Simulation summary

Calculations on a Sn-on-In substitution (SnIn) in Cu$_3$In (P6$_3$/mmc) (1 in 6) with r²SCAN yield a substitution energy E$_{sub}$ of 0.11 eV. With r²SCAN, we obtain for a Se-on-N substitution (SeN) (site 3 of 5) in Hf$_3$Nb$_4$C$_2$N$_5$ (P1) (1 in 10) (remark: doubtful: two programs disagree under PBEsol) a substitution energy E$_{sub}$ of 4.39 eV.